Computed values

When ScHf7O16 (Fm-3m) is calculated with r²SCAN0, the ΔHf is -3.65 eV atom⁻¹.